DFT results

* orthorhombic potassium zirconium arsenide (K2ZrAs2) (No. 72): r2SCAN+rVV10 me* along c 1.2 m_0, me* along b 2.1 m_0, electron effective mass along a 3.2 m_0
* hexagonal CaY4Si3O13 (No. 173): r2SCAN me* (∥ ab) 5.2 m_0, me* along c 1.3 m_0
* monoclinic C19H18N2O (No. 9): r2SCAN+rVV10 me* along c 6.4 m_0
* tetragonal cerium tungsten oxide (Ce4WO10) (No. 87): r2SCAN+U me* (∥ ab) 18 m_0, me* along c 16 m_0
* rhombohedral BaCdAsI (No. 166): r2SCAN+rVV10 me* (∥ ab) 0.11 m_0
* triclinic C17H14ClNO5 (No. 2): r2SCAN+rVV10 electron effective mass along a 14 m_0
* Cs4Pm3BiS8 (R-3m): r2SCAN+rVV10 me* (∥ ab) 0.55 m_0, me* along c 0.64 m_0
* tetragonal Nb2Co2InBi intermetallic (No. 122): r2SCAN me* (∥ ab) 1.6 m_0, me* along c 1.4 m_0
* Ca3SnBr8 (R-3m): r2SCAN+rVV10 me* (∥ ab) 0.60 m_0, me* along c 5.4 m_0
* orthorhombic tantalum selenide (Ta3Se2) (No. 39): r2SCAN+rVV10 me* along c 0.32 m_0, electron effective mass along a 1.4 m_0, me* along b 1.6 m_0
* rhombohedral GeSb2Se4 (No. 160): r2SCAN+rVV10 me* (∥ ab) 0.33 m_0, me* along c 0.79 m_0
* rhombohedral potassium lutetium sulfide (KLuS2) (No. 166): r2SCAN me* (∥ ab) 0.47 m_0, me* along c 0.73 m_0
* tetragonal calcium bismuth phosphide (Ca3BiP) (No. 127): r2SCAN+rVV10 me* (∥ ab) 0.38 m_0, me* along c 0.14 m_0
* Sr2ScMoO6 (C2/m): r2SCAN+U me* at 2° from the (100) plane normal 0.68 m_0, electron mass 2° off the c-axis 1.3 m_0, me* along b 1.3 m_0
* trigonal cesium calcium zinc fluoride (Cs3CaZn2F9) (No. 164): r2SCAN me* (∥ ab) 0.49 m_0, me* along c 0.62 m_0
* tetragonal radium hafnium oxide (Ra3Hf2O7) (No. 139): r2SCAN me* (∥ ab) 0.46 m_0, me* along c 6.7 m_0
* NaCuH3 (P-1): r2SCAN electron mass 21° off the a-axis 0.30 m_0, me* at 17° from the ab-plane normal 0.81 m_0, effective mass of electrons at an angle of 14° to the crystallographic b axis 1.0 m_0
* orthorhombic thallium barium bismuth sulfide (TlBa2BiS5) (No. 36): r2SCAN+rVV10 electron effective mass along a 0.16 m_0, me* along c 0.23 m_0, me* along b 0.43 m_0
* monoclinic C6H4N6 (No. 14): r2SCAN+rVV10 me* along b 3.2 m_0, electron mass 7° off the c-axis 5.5 m_0, me* at 7° from the (100) plane normal 30 m_0
* triclinic C10H12Cl4CoN2 (No. 2): r2SCAN+rVV10 electron mass 12° off the a-axis 6.8 m_0, effective electron mass at 12° to the b* axis 17 m_0
* rhombohedral cadmium chloride (CdCl2) (No. 166): r2SCAN+rVV10 me* (∥ ab) 0.37 m_0, me* along c 0.42 m_0
* monoclinic HfF4·3H2O (No. 14): r2SCAN+rVV10 electron mass 6° off the a-axis 2.5 m_0, me* along b 12 m_0, me* at 6° from the ab-plane normal 16 m_0
* monoclinic C6H4CdN6O8Pb2 (No. 15): r2SCAN+rVV10 me* at 8° from the (100) plane normal 1.2 m_0, electron mass 8° off the c-axis 5.9 m_0, me* along b 7.8 m_0
* orthorhombic K2CrCl5·H2O (No. 62): r2SCAN+U me* along b 2.4 m_0, electron effective mass along a 20 m_0, me* along c 42 m_0
* triclinic C7H13FeNO9 (No. 2): r2SCAN+U+rVV10 electron effective mass along an axis tilted 11 degrees from [110] 2.0 m_0, electron mass 9° off the c-axis 6.7 m_0, electron effective mass along an axis tilted 10 degrees from [1−10] 36 m_0
* orthorhombic K3WO(SH)S3 (No. 31): r2SCAN+rVV10 me* along b 1.7 m_0, me* along c 2.9 m_0, electron effective mass along a 4.9 m_0
* orthorhombic manganese iron oxide (MnFe3O5) (No. 63): r2SCAN+U me* along c 5.7 m_0, electron effective mass along a 12 m_0, me* along b 24 m_0
* trigonal BaSn(SO4)2 (No. 147): r2SCAN me* (∥ ab) 1.4 m_0, me* along c 12 m_0
* Hg3ZrS2F6 (P-3m1): r2SCAN me* (∥ ab) 0.79 m_0, me* along c 0.74 m_0
* herbertsmithite (Cu3Zn(OH)6Cl2): r2SCAN me* (∥ ab) 19 m_0, me* along c 14 m_0
* monoclinic bismuth aluminum sulfide (BiAlS3) (No. 14): r2SCAN+rVV10 me* along b 0.94 m_0, effective mass of electrons normal to the (100) plane 1.1 m_0, me* along c 2.0 m_0
* AgInP2O7 (P21/c): r2SCAN electron effective mass along an axis tilted 10 degrees from [10−1] 0.45 m_0, me* along b 0.47 m_0, electron effective mass along an axis tilted 6 degrees from [101] 0.49 m_0